First-principles data

Calculations on orthorhombic BeBrCl (Ima2) with PET-OMAD-S+D3(BJ) (machine-learned potential) yield a BeBr₂–BeCl₂ mixing energy (Ibam endmembers as reference) of 1.902 meV per atom.

Calculations on PbSi3Sn4 (Cm) with DFT-PBEsol yield a ΔEf of 0.20 eV atom⁻¹.